Calculations on an O atom (bonded to 1 In and 3 Zn; 4.00 Å from the defect) at an O vacancy holding one H (charge +1; as H on metal; the missing O was bonded to 1 Ga and 2 Zn; nearest metals Ga at 1.7 Å, Zn at 2.2 Å, Zn at 2.3 Å, Ga at 3.2 Å and Ga at 3.4 Å) in amorphous-phase InGaZnO4 with LAK on r2SCAN geometries (remark: such values missed their lab check; a learned potential made the glass) yield a ¹⁷O C_Q of -2.46 MHz.